Calculated properties

r2SCAN+U run on Tl2Co(H2P2O7)2·2H2O (P-1, no. 2) finished: n(H 1s) per atom summed over filled states = 0.4, mean energy of the filled hydrogen 1s states measured from the valence band edge = -7.95 eV, n(P 3p) per atom summed over filled states = 1.1, mean energy of the filled phosphorus 3p states measured from the valence band edge = -6.27 eV, n(O 2p) per atom summed over filled states = 5.0, mean energy of the filled oxygen 2p states measured from the valence band edge = -3.95 eV
r²SCAN run on La2Ni4SbAs3 (P-4m2, no. 115) finished: product of resistivity and electron mean free path along the least favourable axis = 35.0 ×10⁻¹⁶ Ω m²
r²SCAN run on americium sulfide AmS2 (P21/c, no. 14) finished: V/N = 21.3 Å³ per atom
r²SCAN run on Ca-Y-Pd compound Ca4YPd5 (P4/mmm, no. 123) finished: mean atoms-in-molecules (AIM) charge on Ca = 1.34 e, mean atoms-in-molecules (AIM) charge on Y = 1.67 e, mean atoms-in-molecules (AIM) charge on Pd = -1.40 e